{"compound": "SrW2O7", "space_group": "P-1, no. 2", "method": "r2SCAN", "heat of formation [eV/atom]": -2.6}
{"compound": "Ba4La2HfTi5H6O12", "space_group": "P-3m1", "method": "r2SCAN", "heat of formation [eV/atom]": -2.5}
{"compound": "MgO", "space_group": "Fm-3m, no. 225", "experimental value": "shear modulus 130.8 GPa (periclase, single crystal, 298 K, Hill average from single-crystal moduli), Young's modulus 310 GPa (ceramic, 298 K)", "method": "r2SCAN", "shear modulus G [GPa]": 135, "elastic modulus [GPa]": 319}
{"compound": "Li5Cu14Au4As2Cl3", "space_group": "P4/mmm, no. 123", "method": "r2SCAN", "heat of formation [eV/atom]": -0.5}
{"compound": "PaNiAg4", "space_group": "C2, no. 5", "method": "r2SCAN", "remark": "the magnetic order is undecided", "largest site-resolved magnetic moment [μ_B]": 0.22, "saturation magnetization [T]": 0.01, "unsigned degree of spin polarisation at EF [%]": 4, "energy of the lowest non-ferromagnetic order relative to the ferromagnetic state [meV per magnetic atom]": 0.0}
{"compound": "SnGeO", "space_group": "Cmcm, no. 63", "method": "r2SCAN+rVV10", "average volume per atom [Å³ per atom]": 19}
{"compound": "BNO4", "space_group": "P21/c, no. 14", "method": "HSE06", "calculated band gap [eV]": 3.8}
{"compound": "Cu3HfO5", "space_group": "P21", "method": "r2SCAN", "average volume per atom [Å³ per atom]": 11}
{"compound": "Ru2WO7", "space_group": "P21, no. 4", "method": "r2SCAN+rVV10", "largest site-resolved magnetic moment [μ_B]": 0.97, "saturation magnetization [T]": 0.00, "unsigned degree of spin polarisation at EF [%]": 0.00}
{"compound": "Fe4CoB3", "space_group": "Cmcm, no. 63", "system": "(131)-oriented surface", "method": "r2SCAN", "γ_surf [J m-2]": 2.3}
{"compound": "Cu3InAlBi3", "space_group": "P1, no. 1", "method": "r2SCAN+rVV10", "volumetric mass density [g/cm^3]": 8.28, "E_compound − E_competing phases [meV per atom]": 39, "atomization energy per atom [eV/atom]": 3.37, "total DOS at the Fermi energy [per eV per atom]": 0.21}
{"compound": "TiSnSi2Se6", "space_group": "R3", "method": "r2SCANh", "average volume per atom [Å³ per atom]": 26}
{"compound": "Hf5Nb3", "space_group": "Immm, no. 71", "method": "PBEsol", "heat of formation [eV/atom]": 0.0}
{"compound": "YRhGaSb3", "space_group": "I4/mmm, no. 139", "method": "r2SCAN+rVV10", "remark": "the magnetic order is undecided", "largest site-resolved magnetic moment [μ_B]": 0.41, "saturation magnetization [T]": 0.05, "unsigned degree of spin polarisation at EF [%]": 42, "energy of the lowest non-ferromagnetic order relative to the ferromagnetic state [meV per magnetic atom]": 0.0}
{"compound": "YHfGe2N5", "space_group": "P-6m2", "method": "r2SCAN", "heat of formation [eV/atom]": -0.7}
{"compound": "Cr2Si5O12", "space_group": "P1, no. 1", "method": "r2SCAN+U", "bulk modulus [GPa]": 54}
{"compound": "Al2S3", "space_group": "C2/m", "system": "no spin", "experimental value": "Al2S3 (P61): formation enthalpy -724 kJ/mol (single crystal, 298 K)", "method": "r2SCAN+rVV10", "heat of formation [eV/atom]": -1.2}
{"compound": "RhZn3Sb3", "space_group": "Pnma, no. 62", "method": "r2SCAN+rVV10", "average volume per atom [Å³ per atom]": 20}
{"compound": "Fe2Ga2Te5", "space_group": "P-4", "method": "r2SCAN+rVV10", "largest site-resolved magnetic moment [μ_B]": 3.10, "saturation magnetization [T]": 0.00, "unsigned degree of spin polarisation at EF [%]": 0.00, "energy of the lowest non-ferromagnetic order relative to the ferromagnetic state [meV per magnetic atom]": -264}
{"compound": "InTaF3", "space_group": "Cmcm, no. 63", "method": "r2SCAN", "average volume per atom [Å³ per atom]": 18}
{"compound": "VSCl", "space_group": "C2/m", "system": "(40-1) surface", "method": "r2SCAN+rVV10", "γ_surf [J m-2]": 0.3}
{"compound": "NiCr2ZrO6", "space_group": "Pc", "method": "r2SCAN+U", "volumetric mass density [g/cm^3]": 5.75, "E_compound − E_competing phases [meV per atom]": 95}
{"compound": "Fe4CoPt2Ga", "space_group": "P4/mmm", "method": "r2SCAN", "heat of formation [eV/atom]": -0.2}
{"compound": "BiCoMn2O6", "space_group": "P42/n, no. 86", "method": "r2SCAN+U+rVV10", "remark": "the magnetic order is undecided", "net magnetization [μB/atom]": 0.4}